Computed values

crystal  system  method  remark  result
complex of added chlorine and a trivalent carbon center (back-bonded to three Si) near the interface in SiO2-covered polar-face 4H-SiC  1.0 Å into the 4H-SiC from interface 2, the C face, (000-1), of 4H-SiC against SiO2  r²SCAN  one site in one model; the site was built around H, so may be tight; a lower structure may be missing; not checked against measurements  passivation energy (negative if exothermic) relative to molecular Cl2, for EF at the 4H-SiC mid-gap -0.48 eV; passivation reaction energy (negative if exothermic) from HCl, releasing 1/2 H2 (Fermi level at mid-gap of 4H-SiC) 0.48 eV
amorphous InGaZnO4 (a-InGaZnO4)  Zn atom (bonded to 5 O at 1.95 to 2.42 Å), defect-free, quenched sample 8  LAK on r2SCAN geometries  such values missed their lab check; a learned potential made the glass  ⁶⁷Zn quadrupolar coupling constant C_Q 31.5 MHz
NiCl2(10-14)  reaction NiH2* → Ni vacancy + NiH2(g) at a top Ni atom (originally bonded to 5 Cl), 1.44 nm² cell  r2SCAN+rVV10  not checked against measurements; another spin state is close in energy; includes a rearrangement of the surface  etch product desorption energy 3.44 eV
SiBr2I adsorbed on Si-terminated tetragonal WSi2(112)  -  rev-vdW-DF2  -  shortest silicon-silicon bond from adsorbate to surface 2.34 angstrom; maximum Br-Si bond length within the adsorbate 2.25 angstrom; intramolecular Si–I bond length of the adsorbed species 2.48 angstrom
BCl2 adsorbed on the Mo(111) surface  -  rev-vdW-DF2  -  net Bader charge of the adsorbate -0.79 e; adsorbate-induced work function change, one adsorbate per 1.2 nm² 0.08 eV; highest-frequency harmonic mode of the adsorbate 641 cm-1
the reaction Ru(PF2)(PF3)* → Ru(PF2)* + PF3* on Ru(0001)  -  harmonic transition-state theory on optB88-vdW//rev-vdW-DF2  the same calculation in rev-vdW-DF2 missed its lab check on barriers  base-10 logarithm of the forward reaction rate constant in s⁻¹ at 200 °C 10.1; base-10 logarithm of the forward reaction rate constant in s⁻¹ at 300 °C 10.6; base-10 logarithm of the forward reaction rate constant in s⁻¹ at 400 °C 10.9; log10(k_rev/s⁻¹) at 300 °C, per site at unit coverages 10.4
SiH2I2 adsorbate on Ru/Si-terminated RuSi(110) in the CsCl structure  -  optB88-vdW//rev-vdW-DF2  the same calculation in rev-vdW-DF2 missed its lab check on binding energies  Gibbs adsorption energy within the harmonic approximation at 200 °C and 10 Pa -0.44 eV; Gibbs adsorption energy within the harmonic approximation at 300 °C and 10 Pa -0.18 eV; Gibbs adsorption energy within the harmonic approximation at 400 °C and 10 Pa 0.09 eV
perovskite SrTiO3:Ba (5 Ba_Sr per 8 f.u.)  one quasi-random cell, stress-free, space group Cm, pseudocubic axes a ≤ b ≤ c, single domain at 0 K and fixed strain  GGA-PBEsol  the same calculation in r2SCAN+rVV10 missed its lab check; seems to include a switch that may be irreversible; the cell is polar, so this may be a frozen ferroelectric's response; omits the quantum motion that keeps real SrTiO3 non-polar  large-signal permittivity along a over ±1 MV/cm 271; induced polarization P_ind (1 MV/cm, E ∥ a, stiffer sense) 6.09 μC/cm²; volumetric energy density on charging to 1 MV cm⁻¹ in the dielectrically stiffer sense along a 2.76 J/cm³; P_ind at 1 MV/cm along the more polarizable of +a and −a 41.66 μC/cm²; energy-storage density W at E = 1 MV/cm (E ∥ a, softer sense) 4.53 J/cm³